{"compound": "LaGe₅", "space_group": "Immm", "method": "vdW-DF3-opt1", "average volume per atom [Å³/atom]": 20.6}
{"compound": "RbK3N4F2", "space_group": "Cm", "system": "at 5 GPa", "method": "DFT-PBEsol", "average volume per atom [Å³/atom]": 16.3}
{"compound": "HfSe₂", "space_group": "R-3m", "system": "+3% (0001) biaxial strain", "method": "SCAN+rVV10", "average volume per atom [Å³/atom]": 26.8}
{"compound": "Sn2HfS2Se4", "space_group": "P3m1", "method": "r2SCAN+D3(BJ)", "average volume per atom [Å³/atom]": 24.9}
{"compound": "Na6Al2As3P", "space_group": "Cm", "method": "r2SCAN+D4", "average volume per atom [Å³/atom]": 23.3}
{"compound": "MAX-phase Ti₂CGe", "method": "MS-PBEl", "average volume per atom [Å³/atom]": 13.3}
{"compound": "ZrS2", "space_group": "R-3m", "method": "vdW-DF", "average volume per atom [Å³/atom]": 25.2}
{"compound": "stannite-type Cu₂ZnGeTe₄", "method": "DFT-HSE06", "average volume per atom [Å³/atom]": 27.5}
{"compound": "infinite-layer CaCuO₂", "system": "uniaxial strain ε = -2% along [100]", "method": "DFT-HSE06", "average volume per atom [Å³/atom]": 11.6}
{"compound": "InSn7", "space_group": "I-42m", "method": "DFT-r2SCAN", "average volume per atom [Å³/atom]": 27.6}
{"compound": "TiTa₃Nb₂C₃", "space_group": "P3m1", "method": "DFT-PBEsol", "average volume per atom [Å³/atom]": 13.5}
{"compound": "Sc₂Mn₃Fe", "space_group": "R-3m", "method": "DFT-PBEsol", "average volume per atom [Å³/atom]": 13.4}